First-principles data

crystal, space group, functional, volume per atom [Å^3/atom]
ordered Sc0.5Ga0.5N, #129, SOGGA11, 10.5